Calculated properties

We ran DFT-PBEsol on Zr₃NbAl₂C₂ (space group P3̄m1) and found that its computed E_g is 0.0 eV. We ran DFT (r2SCAN) on BaHfAsPO₈ (space group Cm) (+2.4% biaxial strain in (100), no Poisson relaxation) and found that its computed E_g is 5.0 eV. When unstrained Bi4Ge3O12 (eulytite, I-43d) is measured, the band gap is 4.1 eV (298 K, approximate). When Bi₄Ge₃O₁₂ (bismuth germanate) (space group I4/mmm) (+1.5% uniaxial deformation along [110]) is calculated with HSE06+D3(BJ), the computed E_g is 2.4 eV. When Li₂ZnBr₂I₂ (space group P1) (+2% strain along the [010] axis, no transverse cell relaxation) is calculated with r²SCANh, the computed E_g is 4.6 eV. When Nb₂MoRu (space group Fm3̄m) is calculated with DFT (LDA), the computed E_g is 0.0 eV. We ran WC on C₁₀H₈BrN₃O₂ (space group P2₁/m) and found that its computed E_g is 2.4 eV. We ran hybrid DFT (HSE06) on Mg2HfTiN4 (space group P-1) (P-1 order) (remark: doubtful: the cells may differ in a second way, such as a distortion that only some of them made, so their differences needn't come from the stated change) and found that its computed E_g is 1.7 eV. When BaAs3 (space group C2/m) (+2% uniaxial strain along [001], other dimensions held) is calculated with AM05, the computed E_g is 0.0 eV. When BI₃ (boron triiodide) (space group P6₃/m) (pressurized to 8 GPa) is calculated with N12-SX, the computed E_g is 2.5 eV. When NaSrSnNbO₆ (space group F4̄3m) is calculated with BEEF-vdW, the computed E_g is 3.3 eV. When Cr₂TaWN₄ (space group P3) is calculated with DFT-PBEsol, the computed E_g is 0.0 eV. We ran hybrid DFT (HSE06) on CuHg₂AlSe₄ (space group Cm) (+2% uniaxial deformation along [001]) and found that its computed E_g is 0.6 eV. We ran PBE0 on Rb₂CuAuCl₂Br₄ (space group I4/mmm) (pressurized to 1 GPa) and found that its computed E_g is 1.6 eV. We ran PBEsol+DMFT on MoFe₄Au (space group F4̄3m) and found that its computed E_g is 0.0 eV. When Pd2B (space group Pnnm) is calculated with hybrid DFT (HSE06), the computed E_g is 0.0 eV. We ran hybrid DFT (HSE06) on W₂Nb₃Ni (space group Pmmm) (lattice parameters set to W₂Mo₃Ni values) and found that its computed E_g is 0.0 eV.